DFT results

When a T-phase (P42/nmc) ZrO2 (101) film with 6 layers of metal ions and vacuum on both sides (indexed with a = 3.6 Å, b = 3.6 Å, c = 5.2 Å, no adsorbates, Sc-doped in the first cation layer, 2 Sc on Zr sites and 1 O vacancy per 45 Å² cell) is calculated with r2SCAN+rVV10 (remark: not checked against measurements), the solution energy (taking up bixbyite Sc2O3 and giving off monoclinic ZrO2) is 0.009 eV per Sc and the change on doping in the vacuum-level step (face near the dopants minus far face) is -0.21 eV.